[r²SCAN ΔSCF] a-InGaZnO4 at a low density of 5.53 g/cm³, metal atom (of those within 4 Å) whose 1s level changes most at an O vacancy (charge +2) (remark: not checked against measurements; a learned potential made the glass; without the cell's charged background, about 0.2 eV higher per unit of positive charge; some sites include a lasting rearrangement of the glass): Ga 2p BE shift vs. the defect-free film's Ga mean (average of 10 Ga sites) = 0.53 eV, minimum Ga 2p core-level binding-energy shift over 10 Ga sites (relative to the Ga mean in the defect-free film) = 0.06 eV, Ga 2p chemical shift with respect to the average Ga 2p binding energy in the defect-free film, highest of 10 sites where that atom is gallium = 0.99 eV, In 3d BE shift vs. the defect-free film's In mean (average of 14 In sites) = 0.50 eV, minimum In 3d core-level binding-energy shift over 14 In sites (relative to the In mean in the defect-free film) = 0.12 eV, In 3d chemical shift with respect to the average In 3d binding energy in the defect-free film, highest of 14 sites where that atom is indium = 0.85 eV